First-principles data

Calculations on the recoil ejection of H from the surface of (111)-oriented Si slab with each top Si atom singly terminated by H (single trajectory, topmost H bonded to 1 surface Si atom and given 3.642 eV of kinetic energy along the outward normal, 1.15 nm² supercell, T = 0 K) with r²SCAN molecular dynamics yield a kinetic energy of the H along the normal (at 2.16 fs) of 2.50 eV, a kinetic energy of the H along the normal (at 5.06 fs) of 1.10 eV, a kinetic energy of the H along the normal (at 9.53 fs) of 0.48 eV and a kinetic energy of the H along the normal (at 14.91 fs) of 0.25 eV.